Computed values

| crystal | space group | functional | result |
|---|---|---|---|
| VCa₂O₄Cl | No. 57 | DFT-r2SCAN | electron Fröhlich coupling constant 6.72; average energy of the polar longitudinal-optic modes 50 meV |
| AgAlTe2 | I-42d | r2SCAN+rVV10 and r2SCAN | electron Fröhlich coupling constant 0.207; polaron binding energy E_pol (electron) 6.2 meV; electron-polaron mass m_pol 0.15 mₑ; Fröhlich α (holes) 0.357; hole polaron stabilization energy 11 meV; m* (hole polaron) 0.38 mₑ |
| PtCaF₆ | No. 163 | DFT-r2SCAN | electron Fröhlich coupling constant 8.27; Fröhlich α (holes) 9.71; average energy of the polar longitudinal-optic modes 51 meV |
| Se₂S | No. 5 | r2SCAN+rVV10 and r2SCAN | electron Fröhlich coupling constant 0.150; polaron binding energy E_pol (electron) 3.1 meV; electron-polaron mass m_pol 0.32 mₑ; average energy of the polar longitudinal-optic modes 20 meV |